r²SCAN gives AlMg₃₀CuO₃₂ in #123 a mean Bader charge (Cu) of 0.64 e, a mean Bader charge (Mg) of 1.74 e, a mean Bader charge (Al) of 2.58 e and a mean Bader charge (O) of -1.73 e.